We ran r2SCAN meta-GGA on AgAsCaS3 (space group P2_13) and found that its bulk modulus is 32 GPa.
When B10BeC4 (space group C2) is calculated with r2SCAN meta-GGA, the bulk modulus is 228 GPa.
We ran r2SCAN meta-GGA on Ge18Hf17 (space group P2_1) and found that its bulk modulus is 128 GPa.
When N4Nb3Zr (space group Pm-3m) is calculated with r2SCAN meta-GGA, the bulk modulus is 307 GPa.